First-principles data

formula  space group  functional  calculated bandgap [eV]
Sr2C6P  P-6m2  r²SCAN+rVV10  0.00
RbHTe  R3m, No. 160  DD-r²SCANH with spin-orbit coupling  4.36
GaBN<sub>2</sub>  I-42d, No. 122  HSE06 hybrid DFT  4.23
Hg<sub>4</sub>SiO<sub>4</sub>  I4<sub>1</sub>/a, No. 88  G0W0 with spin-orbit coupling  2.66